Calculated properties

crystal, space group, system, functional, remark, result
monoclinic hafnium dioxide, P21/c, "As at the O position (AsO), substitutional on Wyckoff letter e (multiplicity 4), CN(Hf) = 3, CN(O) = 1, overall mean neighbour distance 2.19 Å", DD-RSH-CAM, a further charge may be stable; this method missed its lab check, highest stable charge 5 e; lowest stable charge -1 e
IGZO, R3m, Ge at the Ga position (GeGa), r2SCAN with HSE06 band edges, a further charge may be stable; this method missed its lab check, highest stable charge 1 e; lowest stable charge 0.00 e
anatase (titania), -, interstitial Ni atom (Ni_i), DFT-HSE06, a further charge may be stable; a lower state may be missing; this method missed its lab check, highest stable charge 4 e; lowest stable charge 0.00 e
cuprite dicopper oxide, -, Pd at the Cu position (PdCu), DFT-HSE06, -, highest stable charge 1 e; lowest stable charge -1 e
rutile SnO2, P42/mnm, H on O's site, DD-RSH-CAM, a further charge may be stable; this method missed its lab check, highest stable charge 1 e; lowest stable charge 0.00 e
α-stannous oxide, -, C at the O position (CO), DFT-HSE06, a further charge may be stable; this method missed its lab check, highest stable charge 0.00 e
rhombohedral lanthanum aluminum oxide, -, Ru at the Al position (RuAl), DD-RSH-CAM, the carriers may be the host's own; a charge may not be stable; a further charge may be stable, highest stable charge 3 e
YAG (Y3Al5O12), Ia-3d, Zr on Y's site, r2SCAN with HSE06 band edges, this method missed its lab check, highest stable charge 1 e
rhombohedral antimony tritelluride, R-3m, interstitial Zn atom (Zn_i), DD-RSH-CAM, a further charge may be stable; a lower state may be missing; this method missed its lab check, highest stable charge 2 e; lowest stable charge 0.00 e
free-standing 2H-WS2 monolayer with Ge at the W site, -, -, dielectric-dependent range-separated hybrid r2SCAN, -, highest stable charge 1 e; lowest stable charge -2 e
rhombohedral yttrium oxide fluoride, -, interstitial Ta atom (Ta_i), DFT-HSE06, a lower state may be missing; a further charge may be stable; this method missed its lab check, highest stable charge 5 e; lowest stable charge 0.00 e
zinc-blende gallium(III) antimonide, -, S at the Sb position (SSb), DFT-HSE06, this method missed its lab check, highest stable charge 1 e; lowest stable charge 0.00 e